First-principles data

monoclinic HfO2 (space group P21/c), N on O's site next to Y on Hf's site by HSE06 hybrid DFT -> net spin magnetic moment ms at defect charge +4 0 Bohr magnetons, net spin magnetic moment ms at defect charge +3 1 Bohr magnetons, net spin magnetic moment ms at defect charge -2 0 Bohr magnetons
α-aluminum(III) oxide, Al vacancy adjacent to a Ca atom occupying an Al lattice site by HSE06 hybrid DFT (remark: Ca_Al–v_Al(+1) can rearrange into a lower defect; a lower state of Ca_Al–v_Al(+1) may be missing; Ca_Al–v_Al can rearrange into a lower defect) -> net spin magnetic moment ms at defect charge +1 3 Bohr magnetons
3C-carborundum, Si vacancy adjacent to a B atom occupying a C lattice site by HSE06 hybrid DFT (remark: B_C–v_Si(-1) can rearrange into a lower defect) -> net spin magnetic moment ms at defect charge -1 2 Bohr magnetons